optB88-vdW//rev-vdW-DF2 run on the reaction Mo(N(CH3)2)4* → Mo(CH3NCH2)(N(CH3)2)3* + H* on Mo(110) precovered with 11.4 O per nm², 1.75 nm² cell (remark: the same calculation in rev-vdW-DF2 missed its lab check on clean surfaces' barriers; includes a transfer of charge that depends on the cell, and is probably overstated; an adsorbed state may be short-lived; it may split as it lands; the layer has a lower arrangement that the search missed) finished: activation barrier from the adsorbed reactant = 0.69 eV
RPBE//r2SCAN+rVV10 run on S-substituted monoclinic ZrO2(-111) (3.0 O/nm² replaced, initially bare surface), reaction O(surface) + H2S(g) → S(surface) + H2O(g), 1.33 nm² surface cell (remark: not checked against measurements) finished: mean reaction energy (from zero up to this coverage) = 0.00 eV, mean reaction energy (from 1.5 per nm² up to this coverage) = 0.22 eV